DFT results

| crystal | case | method | remark | result |
|---|---|---|---|---|
| α-cristobalite SiO2(101) with 2.4 OSiMe3 and 2.4 OH per nm² | C atom (in a molecule with no bond to the surface; bonded to 2 H, C and Zn; one of 2 alike) of intact adsorbed ZnEt2, coverage 0.61 per nm² | r2SCAN+rVV10 | one of several forms of this termination | bond length C-H 1.10 Å; bond length C-C 1.53 Å; bond length C-Zn 1.95 Å; height above the adsorbate-free surface's top heavy atom -0.3 Å |
| bare Si0.5Ge0.5(100), with buckled dimers (p(2×2)) | C atom (in C2H6Ga; bonded to 3 H and Ga; one of 2 alike) of reacted GaMe3 (split into C2H6Ga (on Ge) and CH3 (on Si)), coverage 0.82 per nm² | r2SCAN+rVV10 | one random arrangement of the alloy; other products may be lower | bond length C-H 1.09 Å; bond length C-Ga 1.96 Å; height above the adsorbate-free surface's top heavy atom 2.7 Å |
| bare (-111) surface of monoclinic HfO2 | C atom (bonded to 3 H and C; one of 6 alike) of intact adsorbed SiH2(NHtBu)2, at a coverage of 0.76/nm² | r2SCAN+rVV10 | at best metastable, as a reacted form is lower | bond length C-H 1.09 Å; bond length C-C 1.53 Å; height above the adsorbate-free surface's top heavy atom 2.6 Å |
| bare Ta(110) | C atom (bonded to H, N and C, and to Ta of the surface; C-N 1.40 Å, C-C 1.43 Å, C-surface Ta 2.27 Å) of intact adsorbed pyridine, coverage 0.81 per nm² | r2SCAN+rVV10 | - | bond length C-H 1.09 Å; height above the adsorbate-free surface's top heavy atom 2.1 Å |
| bare (111)-oriented nickel surface | C atom (in C2H5; bonded to 2 H and C, and to 3 Ni of the surface) of the adsorbed product of the step ZnEt2 → ZnEt* + Et*, at a coverage of 1.20/nm² | r2SCAN+rVV10 | the product may have lower forms | bond length C-H 1.13 Å; bond length C-C 1.54 Å; shortest bond length C-Ni (to the surface) 2.06 Å; longest bond length C-Ni (to the surface) 2.17 Å; height above the adsorbate-free surface's top heavy atom 1.6 Å |
| fluorinated anatase TiO2(101) bearing F at 5.2 terminal and 5.2 bridging sites per nm² | C atom (bonded to 3 H and C; one of 2 alike) of intact adsorbed iPrOH, at a coverage of 0.86/nm² | r2SCAN+rVV10 | - | bond length C-H 1.09 Å; bond length C-C 1.51 Å; height above the adsorbate-free surface's top heavy atom 2.0 Å |
| (0001) surface of β-Si3N4 with NH2 and NH coverages of 6.0 and 6.0 nm⁻² | C atom (in a molecule with no bond to the surface; bonded to 3 H and C; one of 6 alike) of intact adsorbed 2,2,6,6-tetramethyl-3,5-heptanedione (enol), at a coverage of 0.67/nm² | r2SCAN+rVV10 | - | bond length C-H 1.09 Å; bond length C-C 1.53 Å; height above the adsorbate-free surface's top heavy atom 2.5 Å |
| Ru(0001) slab with H adatoms in threefold fcc sites at full monolayer coverage | C atom (in a molecule with no bond to the surface; bonded to 3 H and C; one of 2 alike) of intact adsorbed SiMe3(NEt2), at a coverage of 0.99/nm² | r2SCAN+rVV10 | at best metastable, as a reacted form is lower | bond length C-H 1.09 Å; bond length C-C 1.53 Å; height above the adsorbate-free surface's top heavy atom 3.9 Å |
| bare amorphous Al2O3 substrate | C atom (bonded to 3 H and N; one of 2 alike) of intact adsorbed SiMe3(NMe2), at a coverage of 0.90/nm² | r2SCAN+rVV10 | one small patch, and a learned potential made the glass; at best metastable, as a reacted form is lower | bond length C-H 1.09 Å; bond length C-N 1.49 Å; height above the adsorbate-free surface's top heavy atom 2.3 Å |
| bare (111)-oriented rhodium surface | C atom (in C2H6Si; bonded to 3 H and Si; one of 2 alike) of the adsorbed product of the step SiMe3* → SiMe2* + Me* (earlier: SiMe3(NMe2) dissociates at its bond to NMe2), at a coverage of 1.01/nm² | r2SCAN+rVV10 | the product may have lower forms | bond length C-H 1.09 Å; bond length C-Si 1.89 Å; height above the adsorbate-free surface's top heavy atom 3.3 Å |
| ZrO2(-111) (monoclinic, hydroxylated, bridging OH at 4.5 nm⁻²) | C atom (bonded to 3 H and C) of intact adsorbed BuPO3H2, at a coverage of 0.75/nm² | r2SCAN+rVV10 | at best metastable, as a reacted form is lower | bond length C-H 1.09 Å; bond length C-C 1.52 Å; height above the adsorbate-free surface's top heavy atom 5.8 Å |
| bare (111)-oriented copper surface | C atom (bonded to 3 H and As; one of 3 alike) of intact adsorbed AsMe3, at a coverage of 1.14/nm² | r2SCAN+rVV10 | - | bond length C-H 1.09 Å; bond length C-As 1.95 Å; height above the adsorbate-free surface's top heavy atom 3.3 Å |